Q: What does r2SCAN+rVV10 give for ferroelectric orthorhombic Hf0.5Zr0.5O2 (space group Pca21) with 3.12% of the anion sites occupied by N and 3.12% by F (zero stress, one Hf16Zr16O60N2F2 special quasirandom structure (SQS))?
A: The effective coordination number of N is 4.0, the mean bond length of N is 2.127 Å, the effective coordination number of F is 2.9 and the mean bond length of F is 2.242 Å.